First-principles data

TASK on r²SCAN geometries run on Zn2SnO4 (P4122) with 6.25% of the O sites occupied by F (3.1×10²¹ cm⁻³), q = 0 dopants repeated periodically, site bonded to 3 Zn and 1 Sn, r2SCAN lattice constants of the undoped host, site point group 1, spin-orbit omitted (remark: the same calculation in HSE06 missed its lab check; another form is close in energy, and other methods may prefer it) finished: computed doping-induced band gap change between the host-like band edges = -0.268 eV
HSE06 on r²SCAN geometries run on Zn2SnO4 (P4122) with 6.25% of the Zn sites occupied by Mo (1.5×10²¹ cm⁻³), neutral impurity under periodic boundary conditions, site surrounded by 6 O, cell held at the undoped r2SCAN lattice, without spin-orbit coupling (remark: this method missed its lab check) finished: computed doping-induced band gap change between the host-like band edges = -0.061 eV
TASK on r²SCAN geometries run on InAlP2 (P-4m2) containing 1.4×10²¹ Sn atoms/cm³ in place of 12.5% of the Al atoms, non-SOC calculation, ordered alloy host at its undoped r2SCAN lattice constants, periodic neutral impurity array (remark: not checked against measurements; other states lie between the host-like edges; the band edge that is followed isn't the host's outermost in this method; its carriers are neither clearly free nor bound) finished: computed doping-induced band gap change between the host-like band edges = -0.031 eV
r²SCAN run on heavily boron-doped 3C-SiC (F-43m) with 1.56% silicon-site substitution (7.6×10²⁰ cm⁻³), periodically repeated neutral dopants, lattice constants fixed at the undoped r2SCAN values, no SOC (remark: the same calculation in HSE06 missed its lab check) finished: computed doping-induced band gap change between the host-like band edges = -0.033 eV
TASK on r²SCAN geometries run on Fd-3m diamond doped to a level of 5.5×10²¹/cm³ by replacing 3.12% of its C with Sn, periodically repeated neutral dopants, lattice constants fixed at the undoped r2SCAN values, no SOC (remark: the same calculation in HSE06 missed its lab check; other states lie between the host-like edges) finished: computed doping-induced band gap change between the host-like band edges = -0.760 eV
LAK on r²SCAN geometries run on InSb (F-43m) with Si on 3.12% of the In sites (4.5×10²⁰ cm⁻³), periodic array of neutral dopants, at the undoped r2SCAN+rVV10 lattice, no spin-orbit coupling (remark: the same calculation in HSE06 missed its lab check) finished: computed doping-induced band gap change between the host-like band edges = -0.124 eV
LAK on r²SCAN geometries run on InAlP2 (P-4m2) with Ge on 6.25% of the Al sites (6.8×10²⁰ cm⁻³), ordered alloy, periodic array of neutral dopants, at the undoped r2SCAN lattice, no spin-orbit coupling (remark: not checked against measurements; other states lie between the host-like edges) finished: computed doping-induced band gap change between the host-like band edges = -0.010 eV
LAK on r²SCAN geometries run on Be-substituted SiGe (F-43m, 1.56% Be occupancy on the Si site, 3.7×10²⁰ cm⁻³), non-SOC calculation, ordered alloy host at its undoped r2SCAN lattice constants, periodic neutral impurity array (remark: the same calculation in HSE06 missed its lab check) finished: computed doping-induced band gap change between the host-like band edges = -0.080 eV
LAK on r²SCAN+rVV10 geometries run on MoTe2 (2H polytype, P63/mmc) containing 2.6×10²⁰ Nb atoms per cm³ on 2% of its Mo lattice sites, bulk layered material, ordered neutral dopants, lattice constants fixed at pristine r2SCAN+rVV10 values, SOC neglected (remark: the same calculation in HSE06 missed its lab check) finished: computed doping-induced band gap change between the host-like band edges = -0.018 eV
r²SCAN run on heavily phosphorus-doped Si3Ge (P-4m2, doping concentration 1.9 × 10²⁰ cm⁻³, 0.521% of the Si sublattice), ordered alloy, neutral dopants repeated periodically, site with 4 Si neighbors, r2SCAN lattice constants of the undoped host, site symmetry -42m, SOC neglected (remark: the same calculation in HSE06 missed its lab check; another form is close in energy, and other methods may prefer it) finished: computed doping-induced band gap change between the host-like band edges = -0.005 eV